With B3LYP, we obtain for Ag2MoO4 in Fd-3m a highest phonon at Γ with LO-TO splitting of 889 cm⁻¹.
With HSE06+D3, we obtain for CaO a highest phonon at Γ with LO-TO splitting of 592 cm⁻¹ and a LO phonon at Γ of 592 cm⁻¹. In experiments on it, the zone-centre LO phonon is 587 cm⁻¹ (NaCl type, infrared reflection analysis).
Calculations on stibnite Sb2S3 in Pnma with HSE06 hybrid DFT yield a highest phonon at Γ with LO-TO splitting of 364 cm⁻¹.
Calculations on rock-salt PbTe in Fm3̄m, no. 225 with r2SCAN meta-GGA yield a highest phonon at Γ with LO-TO splitting of 115 cm⁻¹ and a LO phonon at Γ of 115 cm⁻¹. Experiment gives it a zone-centre LO phonon of 114 cm⁻¹ (NaCl type, 300 K).
Calculations on LiF with r2SCAN meta-GGA yield a highest phonon at Γ with LO-TO splitting of 659 cm⁻¹ and a LO phonon at Γ of 659 cm⁻¹. Experiment gives it a zone-centre LO phonon of 662 cm⁻¹ (cubic).
Calculations on WTe₂ in Pmn2₁, no. 31 with HSE06 hybrid DFT (remark: the same as without the splitting, since it is a metal in HSE06) yield a highest phonon at Γ with LO-TO splitting of 250 cm⁻¹.
Calculations on trippkeite CuAs₂O₄ with RPBE (remark: it relaxed far from the starting structure) yield a highest phonon at Γ with LO-TO splitting of 730 cm⁻¹.
Calculations on cubic SrF₂ in Fm3̄m, no. 225 with revPBE yield a highest phonon at Γ with LO-TO splitting of 354 cm⁻¹ and a LO phonon at Γ of 354 cm⁻¹. In the lab, it shows a zone-centre LO phonon of 366 cm⁻¹ (fluorite).
Calculations on calomel (HgCl) with HSEsol yield a highest phonon at Γ with LO-TO splitting of 297 cm⁻¹.
Calculations on B1 BaO with PBE0 yield a highest phonon at Γ with LO-TO splitting of 411 cm⁻¹ and a LO phonon at Γ of 411 cm⁻¹. Experiment gives it a zone-centre LO phonon of 440 cm⁻¹.
With HSE06 hybrid DFT, we obtain for Li₂GeO₃ in Cmc2₁, no. 36 a highest phonon at Γ with LO-TO splitting of 912 cm⁻¹.
Calculations on ZnSe with HSE06+D3 yield a highest phonon at Γ with LO-TO splitting of 262 cm⁻¹ and a LO phonon at Γ of 262 cm⁻¹. As measured, it has a zone-centre LO phonon of 250 cm⁻¹ (300 K, Raman).